Ga1 N2 Y1 (P-3m1, no. 164) / PBE (remark: doubtful: it includes the strain energy of another functional's geometry) / formation energy: -0.73 eV atom⁻¹
Al1 As1 In1 Sb1 (Pmm2, no. 25) / PBEsol (remark: doubtful: it includes the strain energy of another functional's geometry) / formation energy: -0.17 eV atom⁻¹
Mg6S2SeTe3 (Cm) / PBEsol / formation energy: -1.07 eV atom⁻¹
Bi1 Pd2 Sb1 (P-6m2, no. 187) / vdW-DF-cx / formation energy: -0.35 eV atom⁻¹